Simulation summary

According to r²SCAN on r²SCAN+rVV10 geometries, a C atom (in C4H10AlO; bonded to 3 H and C; one of 2 alike) of the adsorbed product of the step O-H* + AlMe2(OiPr) → O-AlMe(OiPr)* + CH4 on hydroxylated α-Al$_2$O$_3$(0001) surface with 15.3 bridging OH groups per nm² (0.73 nm⁻² coverage) (remark: the product may have lower forms) has a full span of initial-state C 1s XPS shifts within the set of like atoms (highest − lowest) of 0.20 eV.